Calculated properties

Crystal  Symmetry  System  Method  Remark  Result
tetragonal CdZnS2  P-4m2  under an applied pressure of 4.5 GPa  PBE  -  hole effective mass (harmonic mean over directions) 0.339 m_0
cubic perovskite CaHfO3  Pm-3m  at 12 GPa  LDA  doubtful  hole effective mass (harmonic mean over directions) 1.158 m_0
WMoO6  P21  -2% biaxial strain in the (001) plane  PBE  -  hole effective mass (harmonic mean over directions) 1.669 m_0; E_strained − E_unstrained 1.181 meV per atom; avg. in-plane stress (+ = tension) -0.547 GPa
wurtzite MgTe  -  ε_biax = +1% in the (0001) plane  r2SCAN  -  hole effective mass (harmonic mean over directions) 0.452 m_0; E_strained − E_unstrained 1.362 meV per atom; avg. in-plane stress (+ = tension) 0.663 GPa